DFT results

Formula & Symmetry & Functional & Remark & Magnetic moment per atom [μB per atom] \\
\hline
strontium zirconium oxide (Sr₃Zr₂O₇) & I4/mmm & r2SCANh & - & 0.00 \\
titanium tungsten boride (TiWB₂) & Pmc2₁ & r2SCAN meta-GGA & - & 0.00 \\
titanium niobium germanide (Ti₃Nb₂Ge₃) & P6₃/mcm & r2SCAN meta-GGA & - & 0.00 \\
Sc6Ni2Sn & Immm & r2SCAN meta-GGA & - & 0.00 \\
lithium copper germanide (Li₂Cu₃Ge) & R3̄m & r2SCAN meta-GGA & - & 0.00 \\
barium bismuth oxide (Ba₅Bi₂O₂) & P4/mmm & r2SCAN meta-GGA & - & 0.00 \\
lanthanum gallium niobium oxide (La₆Ga₁₁NbO₂₈) & C2 & r2SCAN meta-GGA & - & 0.00 \\
zirconium antimonide (ZrSb) & Cmcm & vdW-DF-cx & - & 0.00 \\
CaCuO2 & P4/mmm & r2SCAN+U & - & 0.00 \\
Tl₂HgSiSe₄ & I4̄2m & r2SCANh & - & 0.00 \\
hafnium zirconium nitride (HfZrN₂) & P4/mmm & r2SCAN meta-GGA & - & 0.00 \\
Ge₂Te₃ & C2/c & r2SCAN meta-GGA & - & 0.00 \\
Mg4HgS5 & R-3m & r2SCAN+rVV10 & - & 0.00 \\
Rb₂Al₂Sb₂O₇ & P3̄m1 & r2SCAN+rVV10 & - & 0.00 \\
half-Heusler CoMnTe & - & r2SCAN meta-GGA & - & 1.33 \\
B2 PtAl & Pm3̄m & r2SCAN meta-GGA & - & 0.00 \\
thortveitite-type Cd2As2O7 & C2/m & PBE0 & - & 0.00 \\
scandium copper silicide (ScCu₆Si₂) & P4/mmm & r2SCAN meta-GGA & - & 0.00 \\
Ca3ZnO & Pm-3m & r2SCAN+rVV10 & - & 0.00 \\
Magnéli phase V₉O₁₇ & - & r2SCAN+U & the magnetic order is undecided & 0.42 \\
beta-NaFeO2-type cadmium germanium nitride & - & r2SCAN meta-GGA & - & 0.00 \\
Si₂Se & Cmce & r2SCAN meta-GGA & - & 0.00 \\
LiPrAsH & P4/nmm & r2SCAN meta-GGA & 4f moments left out & 0.00 \\
PdTeI & P42/mmc & r2SCAN+rVV10 & - & 0.00 \\
Ge₅S₆ & R3̄m & r2SCAN+D4 & - & 0.00 \\
titanium manganese arsenide (TiMnAs₂) & P3̄m1 & r2SCAN meta-GGA & - & 1.05 \\
HgSn(BO3)2 & R-3 & HSE06 hybrid DFT & - & 0.00 \\
zirconium tin sulfide (ZrSnS₃) & Pnma & HSE06+D3 & - & 0.00 \\
TiTe (titanium monotelluride) & Pnma & r2SCAN meta-GGA & - & 0.00 \\
La-Rh-Pd compound La₃Rh₇Pd₂ & R3̄m & r2SCAN meta-GGA & - & 0.00 \\
Gd2Os & I4/mmm & r2SCAN+rVV10 & - & 0.00 \\
barium palladium arsenide (BaPd₈As₄) & I4/m & r2SCAN meta-GGA & - & 0.00 \\